β-Si3N4(10-10) with 4.5 NH2 and 4.5 NH per nm², etch step (*N)3Si(NH2) + HF(g) + HF(g) → (*N)2SiF(NH2) + *NH + HF(g) (HF breaking the Si-N back bond, with a second HF as the proton's relay), 1.32 nm² cell | RPBE//r2SCAN+rVV10 (remark: not checked against measurements; a better way to the gas may need less) | E_des of the gaseous product 0.58 eV
H-covered Si(001)-2×1, with its top layer of Ge, reaction H* + H* → H2(g) (recombinative desorption; both atoms leave one Ge atom) with both atoms from the first of two neighbouring top atoms that aren't dimerised (GeH-H and GeH-H), lateral cell area of 2.36 nm² | ωB97M-V//r2SCAN+rVV10 (remark: not checked against measurements; includes a rearrangement after desorption) | ΔE_des of the gaseous product -0.17 eV
Cl-covered Si(001)-2×1, strained by −1.5% in its plane, reaction SiH4(g) + Cl* → H* + SiH3Cl(g) (exchange with a surface group; the two bonds swap partners) at a surface Si atom, 2.29 nm² cell | RPBE//r2SCAN+rVV10 (remark: not checked against measurements; includes a rearrangement after desorption) | ΔE_des of the gaseous product -1.16 eV
hydroxylated m-HfO2(-111), OH_t = 2.3 nm⁻² and OH_br = 2.3 nm⁻² (t = terminal, br = bridging), reaction O-H* + Hf(NEtMe)4 → O-Hf(NEtMe)3* + HNEtMe (first ligand exchange), lateral cell area of 1.31 nm² | r2SCAN+rVV10 (remark: not checked against measurements; includes a rearrangement after desorption) | ΔE_des of the gaseous product -0.05 eV
amorphous SiO2 with an OH coverage of 4.1 nm⁻², etch step (*O)SiF3 + HCl(g) → *OH + SiClF3(g) (HCl breaking the last Si-O back bond; once the site has reacted with 2 HF), Si site, starting bonds (Å): F 1.57, F 1.57, F 1.57, O 1.59, cell 1.45 nm² | HSE06-D3(BJ)//r2SCAN+rVV10 (remark: not checked against measurements; a better way to the gas may need less; one patch of a glass that a learned potential made; one site of one small amorphous model; the surface is metastable, as it has a lower form) | energy change on desorption of the gaseous product 0.39 eV